First-principles data

- clean TiN(100) vs. amorphous Si₃N₄ (4.3 NH₂/nm², 4.3 NH/nm²), initial uptake of RuO4 after the inhibitor ethanethiol (100 Pa; a full layer wherever it stays), precursor at 10 Pa: transition-state theory on optB88-vdW//r2SCAN+rVV10 (no better than guessing on published processes) (remark: r2SCAN+rVV10 missed its lab check on sticking probabilities; first steps on ideal surfaces, not a film's selectivity; one patch of a glass that a learned potential made; the limits are for a further step that takes 1 s or no time; the slab has a lower form; this approach missed its lab check on selectivity; uptake on TiN(100) is rough) log₁₀ of uptake rate on TiN(100) over Si₃N₄ (lower limit, 350 °C) 6.7, upper end of the estimated range of log10 of the TiN(100)-to-Si₃N₄ uptake rate ratio at 350 °C 8.4